Calculated properties

| formula | space group | case | method | remark | result |
|---|---|---|---|---|---|
| BN | F-43m | C on B's site next to Mg on B's site, charge +1, spin 1/2, about Cs symmetry, nucleus: N with 3 B at 1.50 to 1.51 Å and 1 Mg at 1.83 Å, 3.02 Å from the atom with the most spin, mean of 2 alike | r²SCAN on HSE06 geometries | in a test radical the isotropic part was over 25% off the all-electron value | isotropic part of the nitrogen-14 hyperfine tensor 2.14 MHz; dipolar hyperfine coupling T of ¹⁴N (A∥ = A_iso + 2T) 2.59 MHz |
| formation of WH(GeH3)(CO)5 from W(CO)5 and GeH4 by gas-phase oxidative addition | - | - | ωB97M-V on a saddle from the learned potential OrbMol-v2 | not checked against measurements; DFT didn't confirm this saddle | transition-state energy without ZPE or thermal corrections vs. the free reactants (singlet route, step 2 of 2) 169.0 kJ/mol |
| Ti(N(CH3)2)3Cp adsorbed on Si-terminated C54-TiSi2(111) precovered with 13.2 H per nm² | - | supercell area of 1.82 nm² | rev-vdW-DF2 | the search may have missed a lower arrangement of the layer; may include a further rebuilding of the surface | Bader charge on the adsorbate (net) 0.00 e; change in surface work function after adsorption -0.29 eV; highest-frequency harmonic mode of the adsorbate 3149 cm⁻¹ |
| amorphous In-Zn oxide (In:Zn = 5:1) | - | O atom (bonded to 4 In; 3.14 Å from the defect) at an O vacancy holding two H (charge 0; as two H on metals; the missing O was bonded to 3 In; nearest metals In at 1.8 Å, In at 2.2 Å, In at 2.3 Å, In at 3.1 Å and In at 3.3 Å) | HSE06 on r²SCAN geometries | such values missed their lab check; a learned potential made the glass; includes a lasting rearrangement of the glass | NQCC C_Q for ¹⁷O -2.63 MHz |